Computed values

Calculations on the gas-phase reaction W(CO)5(PMe3) → W(CO)5 + PMe3 with a collision-limit estimate on CCSD(T)//PBE0-D3(BJ) (remark: not checked against measurements) yield a log10 of an upper bound on the high-pressure rate constant in s⁻¹ (200 °C) of -6.2, a log10 of an upper bound on the high-pressure rate constant in s⁻¹ (300 °C) of -1.9 and a log10 of an upper bound on the high-pressure rate constant in s⁻¹ (400 °C) of 1.1.
Calculations on the gas-phase reaction ZrEt(OMe)3 → ZrEt(OMe)2 + OMe with a collision-limit estimate on CCSD(T)//PBE0-D3(BJ) (remark: not checked against measurements) yield a log10 of an upper bound on the high-pressure rate constant in s⁻¹ (200 °C) of -36.2, a log10 of an upper bound on the high-pressure rate constant in s⁻¹ (300 °C) of -26.5 and a log10 of an upper bound on the high-pressure rate constant in s⁻¹ (400 °C) of -19.7.
With a collision-limit estimate on PBE0-D3(BJ), we obtain for the gas-phase reaction SiCl3(StBu) → SiCl3 + StBu (remark: not checked against measurements) a log10 of an upper bound on the high-pressure rate constant in s⁻¹ (200 °C) of -19.3, a log10 of an upper bound on the high-pressure rate constant in s⁻¹ (300 °C) of -12.5 and a log10 of an upper bound on the high-pressure rate constant in s⁻¹ (400 °C) of -7.8.
Calculations on the gas-phase reaction ZnH(OiPr) → ZnH + OiPr with a collision-limit estimate on r2SCAN-D4//PBE0-D3(BJ) (remark: not checked against measurements) yield a log10 of an upper bound on the high-pressure rate constant in s⁻¹ (200 °C) of -21.1, a log10 of an upper bound on the high-pressure rate constant in s⁻¹ (300 °C) of -14.3 and a log10 of an upper bound on the high-pressure rate constant in s⁻¹ (400 °C) of -9.5.